First-principles data

When Al4NP2As (Pm) is calculated with PBEsol (remark: doubtful: the result may have an error that comes from the set-up or the analysis), the mean distance between the Al site and its first-shell neighbors is 2.228 angstrom. We ran HSE06 on Al2Rb2As2O (C2/m) and found that its mean distance between the Al site and its first-shell neighbors is 1.758 angstrom. When Al4PAsBiSb (Pm) is calculated with r2SCAN, the mean distance between the Al site and its first-shell neighbors is 2.553 angstrom. When Al8Pt3Pd3 (P2/m) is calculated with r2SCAN, the mean distance between the Al site and its first-shell neighbors is 2.619 angstrom. We ran r2SCAN on Al6N3PAs2 (P3m1) (remark: doubtful: the result may have an error that comes from the set-up or the analysis) and found that its mean distance between the Al site and its first-shell neighbors is 2.121 angstrom. When SnAl7Cu4Ni2 (Pm) is calculated with r2SCAN, the mean distance between the Al site and its first-shell neighbors is 2.568 angstrom. When Al4Li3RbH4 (Pm) is calculated with PBEsol, the mean distance between the Al site and its first-shell neighbors is 1.707 angstrom. We ran r2SCAN on Al3NP2 (P3m1) (remark: doubtful: the result may have an error that comes from the set-up or the analysis) and found that its mean distance between the Al site and its first-shell neighbors is 2.206 angstrom.